First-principles data

* wet-etch step in which H3PO4 in water breaks the Ti-O bond of the TiO2 cluster model Ti(OH)F2-OTi(OH)3, 3 additional explicit water molecules, 1 M etchant, pathway in which the metal first binds the incoming group: LC-ωPBE-D3(BJ)/SMD//B3LYP-D4 (remark: this method missed its lab check; includes the metal's uptake of water; the metal may hold too few waters; forms with a further bridge, which can be much lower, were left out) complexation free energy at 25 °C (reactant complex minus separated reactants) -22.4 kJ mol⁻¹, ΔG_TS1 relative to the sum of the isolated reactants (Ti–O bond making, T = 25 °C) -7.2 kJ mol⁻¹, relative free energy ΔG of IM1 at 25 °C (bond still intact, new ligand other than water at the metal centre, separated reactants taken as zero) -57.0 kJ mol⁻¹, free energy of the second transition state (formation of the Ti–O bond) relative to the isolated reactants at 25 °C -30.1 kJ mol⁻¹, Gibbs free energy of the second intermediate (bond intact, new non-water ligand on the metal) relative to the separated reactants at 25 °C -48.9 kJ mol⁻¹, G(TS3, 2 H transfers) − ΣG(isolated reactants) at 25 °C -7.2 kJ mol⁻¹
* H2O2-induced Sn–N bond breaking without O–O dissociation at an oxidized tin nitride surface in water (cluster model: SnF3-NHSn(OH)3), 3 additional explicit water molecules, 1 M etchant, pathway in which the metal first binds the incoming group: PBE0-D3(BJ)/SMD//B3LYP-D4 (remark: this method missed its lab check; includes the metal's uptake of water; the metal may hold too few waters; forms with a further bridge, which can be much lower, were left out) complexation free energy at 25 °C (reactant complex minus separated reactants) -153.3 kJ mol⁻¹, ΔG_TS1 relative to the sum of the isolated reactants (Sn–O bond making, T = 25 °C) -106.2 kJ mol⁻¹, relative free energy ΔG of IM1 at 25 °C (bond still intact, new ligand other than water at the metal centre, separated reactants taken as zero) -150.3 kJ mol⁻¹, free energy of the hydrogen-transfer transition state TS2 with respect to the isolated reactants at 25 °C -142.5 kJ mol⁻¹, Gibbs free energy of the second intermediate (bond intact, new non-water ligand on the metal) relative to the separated reactants at 25 °C -145.9 kJ mol⁻¹, G(TS3, Sn-N breaking) − ΣG(isolated reactants) at 25 °C -68.3 kJ mol⁻¹
* the aqueous cleavage of the B-O bond of B(OH)2-OSi(OH)3 (a cluster model of borosilicate glass) by HF, 1 further explicit water, etchant at 1 mol/L, associative path: ωB97M-V/SMD//B3LYP-D4 (remark: this method missed its lab check) complexation free energy at 25 °C (reactant complex minus separated reactants) 18.6 kJ mol⁻¹, ΔG_TS1 referenced to the separate reactants (B–F bond making and H transfer, T = 25 °C) 54.1 kJ mol⁻¹, G(first intermediate, adduct) − G(separated reactants) at 25 °C 52.8 kJ mol⁻¹, free energy of the hydrogen-transfer transition state TS2 with respect to the isolated reactants at 25 °C 66.5 kJ mol⁻¹, second-intermediate free energy referenced to the free reactants (adduct, 25 °C) 15.4 kJ mol⁻¹, G(TS3, 2 H transfers) − ΣG(isolated reactants) at 25 °C 52.9 kJ mol⁻¹
* Sn–N bond cleavage in SnF3-NHSn(OH)3 (a cluster model of an oxidized tin nitride surface) by H3PO4 in aqueous solution, 3 additional explicit water molecules, 1 M etchant, pathway in which the metal first binds the incoming group: r²SCAN-D4/SMD//B3LYP-D4 (remark: this method missed its lab check; includes the metal's uptake of water; the metal may hold too few waters; forms with a further bridge, which can be much lower, were left out) complexation free energy at 25 °C (reactant complex minus separated reactants) -187.5 kJ mol⁻¹, ΔG_TS1 relative to the sum of the isolated reactants (Sn–O bond making, T = 25 °C) -159.0 kJ mol⁻¹, Gibbs free energy change from the separated reactants to the bond-intact intermediate bearing a new non-water ligand on the metal center at 25 °C -203.6 kJ mol⁻¹, Gibbs free energy of TS2 (Sn–N bond cleavage) relative to the separated reactants at 25 °C -111.2 kJ mol⁻¹, Gibbs free energy of the product complex relative to the separated reactants at 25 °C -222.7 kJ mol⁻¹
* aqueous cleavage of the Si-O bond of Si(OH)2-O in the ring Si(OH)2O(SiH2O)2 (a cluster model of strained SiO2) by HO2⁻ (keeping its O-O bond), associative attack at 1 molar etchant, with 3 more water molecules included explicitly: LC-ωPBE-D3(BJ)/SMD//B3LYP-D4 (remark: this method missed its lab check) complexation free energy at 25 °C (reactant complex minus separated reactants) -21.1 kJ mol⁻¹, ΔG_TS1 relative to the sum of the isolated reactants (Si–O bond making, T = 25 °C) 29.1 kJ mol⁻¹, Gibbs free energy of the intermediate (adduct) relative to the separated reactants at 25 °C 2.2 kJ mol⁻¹, Gibbs free energy of TS2 (Si–O bond cleavage) relative to the separated reactants at 25 °C 36.8 kJ mol⁻¹, Gibbs free energy of the product complex relative to the separated reactants at 25 °C -8.0 kJ mol⁻¹
* HF2⁻ attack on Si(OH)3-OH in aqueous solution with Si–O bond cleavage, associative attack at 1 molar etchant, with 4 more water molecules included explicitly: ωB97M-V/SMD//B3LYP-D4 (remark: this method missed its lab check) complexation free energy at 25 °C (reactant complex minus separated reactants) 6.9 kJ mol⁻¹, ΔG_TS1 referenced to the separate reactants (Si–F bond making and H transfer, T = 25 °C) 48.7 kJ mol⁻¹, G(first intermediate, adduct) − G(separated reactants) at 25 °C 31.6 kJ mol⁻¹, second-intermediate free energy referenced to the free reactants (adduct, 25 °C) 19.6 kJ mol⁻¹, G(TS3, Si-O breaking) − ΣG(isolated reactants) at 25 °C 22.0 kJ mol⁻¹, Gibbs free energy of the product complex relative to the separated reactants at 25 °C -3.7 kJ mol⁻¹
* aqueous reaction of the HF2⁻ ion with B(OH)2-OSi(OH)3 (a model cluster for borosilicate glass) that breaks the B–O bond, associative attack at 1 molar etchant, with 2 more water molecules included explicitly: LC-ωPBE-D3(BJ)/SMD//B3LYP-D4 (remark: this method missed its lab check) complexation free energy at 25 °C (reactant complex minus separated reactants) 6.5 kJ mol⁻¹, ΔG_TS1 relative to the sum of the isolated reactants (B–F bond making, T = 25 °C) 49.8 kJ mol⁻¹, Gibbs free energy of the intermediate (adduct) relative to the separated reactants at 25 °C 5.6 kJ mol⁻¹, free-energy change from the separated reactants to the second transition state (B–O bond scission accompanied by hydrogen transfer) at 25 °C 43.8 kJ mol⁻¹, Gibbs free energy of the product complex relative to the separated reactants at 25 °C -10.1 kJ mol⁻¹
* reaction of H3O⁺(aq) with the WO3 model cluster WO2(OH)-OWO2OH that hydrolyzes the W–O bond, reactants plus 6 explicit H2O, etchant conc. 1 M, hydrolysis route: PBE0-D3(BJ)/SMD//B3LYP-D4 (remark: this method missed its lab check; includes the metal's uptake of water; the metal may hold too few waters; forms with a further bridge, which can be much lower, were left out) complexation free energy at 25 °C (reactant complex minus separated reactants) -32.1 kJ mol⁻¹, transition-state Gibbs energy with respect to the separated reactants (W–O scission, 25 °C) 18.5 kJ mol⁻¹, Gibbs free energy of the product complex relative to the separated reactants at 25 °C 0.4 kJ mol⁻¹